Formula; Space group; System; Theory; Remark; Result
C54 TiSi2; Fddd; Sn on Ti's site; PBEsol; not checked against measurements; "lowest principal value of the force dipole tensor (positive when it dilates the crystal) 5.9 eV; middle principal value of the elastic dipole tensor Pij (positive = expands the crystal) 9.2 eV; elastic dipole tensor, max. principal value (> 0 for expansion) 15.5 eV"
Si₂N₂O; Cmc2₁, #36; H at an interstitial site, ground-state configuration along the migration path; PBEsol; "a rival form or path lies close; not checked against measurements"; "lowest principal elastic dipole moment at charge -1 and EF = Ev (positive sign: defect expands the lattice) 0.1 eV; middle principal elastic dipole moment at charge -1, Fermi level at VBM (sign convention: positive expands the crystal) 4.4 eV; largest principal value of the elastic dipole tensor in charge state -1 with the Fermi level at the VBM (positive for lattice expansion) 10.6 eV"
theta-Al₂O₃; -; defect pair of N at the O position and F at the O position, energetically preferred configuration in each charge state; DD-r²SCAN; "the supercell may bias an open shell's anisotropy; not checked against measurements"; "lowest principal elastic dipole moment at charge +1 and EF = Ev (positive sign: defect expands the lattice) 2.3 eV; middle principal elastic dipole moment at charge +1, Fermi level at VBM (sign convention: positive expands the crystal) 5.4 eV; largest principal value of the elastic dipole tensor in charge state +1 with the Fermi level at the VBM (positive for lattice expansion) 8.5 eV"
bixbyite In₂O₃; -; defect pair of an O vacancy defect and Mg at the In position, energetically preferred configuration in each charge state; DD-r²SCAN; "the supercell may bias an open shell's anisotropy; not checked against measurements"; "lowest principal elastic dipole moment at charge +2 and EF = Ev (positive sign: defect expands the lattice) -4.2 eV; middle principal elastic dipole moment at charge +2, Fermi level at VBM (sign convention: positive expands the crystal) 0.1 eV; largest principal value of the elastic dipole tensor in charge state +2 with the Fermi level at the VBM (positive for lattice expansion) 3.2 eV"
HfSiO4; I41/amd; Bi on Hf's site, in its lowest form at each charge; r²SCAN; not checked against measurements; "lowest principal elastic dipole moment at charge +1 and EF = Ev (positive sign: defect expands the lattice) 3.3 eV; middle principal elastic dipole moment at charge +1, Fermi level at VBM (sign convention: positive expands the crystal) 3.3 eV; largest principal value of the elastic dipole tensor in charge state +1 with the Fermi level at the VBM (positive for lattice expansion) 6.3 eV"
wurtzite GaN; P63mc; K on Ga's site, in its lowest form at each charge; HSE06; not checked against measurements; "lowest principal elastic dipole moment at charge -1 and EF = Ev (positive sign: defect expands the lattice) 17.7 eV; middle principal elastic dipole moment at charge -1, Fermi level at VBM (sign convention: positive expands the crystal) 18.3 eV; largest principal value of the elastic dipole tensor in charge state -1 with the Fermi level at the VBM (positive for lattice expansion) 20.5 eV"
beta-Si3N4; P63/m; P on Si's site next to P on Si's site, in its lowest form at each charge; DD-r²SCAN; not checked against measurements; "lowest principal elastic dipole moment at charge -2 and EF = Ev (positive sign: defect expands the lattice) 2.2 eV; middle principal elastic dipole moment at charge -2, Fermi level at VBM (sign convention: positive expands the crystal) 6.8 eV; largest principal value of the elastic dipole tensor in charge state -2 with the Fermi level at the VBM (positive for lattice expansion) 10.5 eV"
fcc Ir; -; defect pair of a vacancy and Ag at a substitutional site, ground-state configuration along the migration path; RPBE; the same calculation in PBEsol missed its lab check; "lowest principal value of the force dipole tensor (positive when it dilates the crystal) -7.0 eV; middle principal value of the elastic dipole tensor Pij (positive = expands the crystal) -4.8 eV; elastic dipole tensor, max. principal value (> 0 for expansion) -3.7 eV"
monoclinic HfO₂; -; He at an interstitial site, ground-state configuration along the migration path; PBEsol; not checked against measurements; "minimum principal component of the elastic dipole tensor for q = 0 (positive = expansive) 2.3 eV; second-largest principal component of the elastic dipole tensor for charge state 0 (positive if the defect expands the lattice) 3.2 eV; maximum eigenvalue of the elastic dipole tensor Pij for q = 0 (positive = expansive) 4.7 eV"
diamond cubic Si; Fd-3m; As on Si's site next to interstitial F, in its lowest form at each charge; DD-r²SCAN; the pair may not be bound; "lowest principal elastic dipole moment at charge +2 and EF = Ev (positive sign: defect expands the lattice) 5.4 eV; middle principal elastic dipole moment at charge +2, Fermi level at VBM (sign convention: positive expands the crystal) 5.7 eV; largest principal value of the elastic dipole tensor in charge state +2 with the Fermi level at the VBM (positive for lattice expansion) 17.9 eV"
α-quartz SiO2; P3221; Bi on Si's site, in its lowest form at each charge; HSE06; "a doubtful state; not checked against measurements"; "lowest principal elastic dipole moment at charge -1 and EF = Ev (positive sign: defect expands the lattice) 2.5 eV; middle principal elastic dipole moment at charge -1, Fermi level at VBM (sign convention: positive expands the crystal) 4.6 eV; largest principal value of the elastic dipole tensor in charge state -1 with the Fermi level at the VBM (positive for lattice expansion) 12.6 eV"
zinc-blende GaAs; -; H at an interstitial site, energetically preferred configuration in each charge state; DD-r²SCAN; -; "lowest principal elastic dipole moment at charge +1 and EF = Ev (positive sign: defect expands the lattice) 4.7 eV; middle principal elastic dipole moment at charge +1, Fermi level at VBM (sign convention: positive expands the crystal) 4.7 eV; largest principal value of the elastic dipole tensor in charge state +1 with the Fermi level at the VBM (positive for lattice expansion) 8.6 eV"
monoclinic Ga₂O₃; -; Ni at an interstitial site, ground-state configuration along the migration path; HSE06; "a rival form or path lies close; the supercell may bias an open shell's anisotropy; not checked against measurements"; "lowest principal elastic dipole moment at charge +1 and EF = Ev (positive sign: defect expands the lattice) 7.7 eV; middle principal elastic dipole moment at charge +1, Fermi level at VBM (sign convention: positive expands the crystal) 12.3 eV; largest principal value of the elastic dipole tensor in charge state +1 with the Fermi level at the VBM (positive for lattice expansion) 15.1 eV"
wurtzite AlN; P6₃mc, #186; Au at the Al position, energetically preferred configuration in each charge state; DD-r²SCAN; not checked against measurements; "minimum principal component of the elastic dipole tensor for q = 0 (positive = expansive) 9.4 eV; second-largest principal component of the elastic dipole tensor for charge state 0 (positive if the defect expands the lattice) 11.3 eV; maximum eigenvalue of the elastic dipole tensor Pij for q = 0 (positive = expansive) 17.3 eV"
ordered Hf₀.₅Zr₀.₅O₂; Pc, #7; Au at an interstitial site, ordered alloy, lowest-energy configuration along the migration path; PBEsol; "depends on the cell's size; a rival form or path lies close; not checked against measurements"; "lowest principal elastic dipole moment at charge +3 and EF = Ev (positive sign: defect expands the lattice) 21.4 eV; middle principal elastic dipole moment at charge +3, Fermi level at VBM (sign convention: positive expands the crystal) 24.0 eV; largest principal value of the elastic dipole tensor in charge state +3 with the Fermi level at the VBM (positive for lattice expansion) 43.9 eV"
zircon-type ZrSiO₄; -; Zr vacancy defect, energetically preferred configuration in each charge state; DD-r²SCAN; not checked against measurements; "lowest principal elastic dipole moment at charge -2 and EF = Ev (positive sign: defect expands the lattice) 1.7 eV; middle principal elastic dipole moment at charge -2, Fermi level at VBM (sign convention: positive expands the crystal) 14.8 eV; largest principal value of the elastic dipole tensor in charge state -2 with the Fermi level at the VBM (positive for lattice expansion) 16.1 eV"